Within GGA-PBEsol, Ag on In's site in ZnInGaO4 in R3m (ordered model, neutral, 2 unpaired electrons) is found to have an Ag-O bond length (6 nearest O atoms) of 2.20 Å and an Ag–O bond-stretching stiffness for each of the 6 O atoms closest to Ag of 3.9 eV/Å².